| Formula | Space group | Case | Functional | Remark | Result |
|---|---|---|---|---|---|
| tetragonal CsAgO | No. 139 | +1% isotropic strain within the (001) plane | PBE | without LO-TO splitting | ω_max(Γ) 459 cm^-1 |
| monoclinic Nb3CrN4 | No. 12 | - | MACE-MPA-0 (machine-learned potential) | not the ground state | bulk modulus B0 260 GPa |
| rhombohedral ordered Nb0.5Ta0.5C | No. 166 | keeping the NbVC2 lattice | LDA | - | DOS within ~0.2 eV of EF 0.312 states/eV per atom; avg. Fermi velocity vF 7.957 10⁵ m/s |
| orthorhombic Na2CrSiO5 | No. 59 | - | PBE+U | - | mean atomic volume 12.1 A^3/atom |